Within r²SCAN+rVV10, β-Li3Sb (110) on top of tetragonal Si3Ge (112) [diamond structure (110)] is found to have a work of separation of 1.57 J/m², a shortest distance across of 2.54 Å and an interface dipole of -1.04 eV.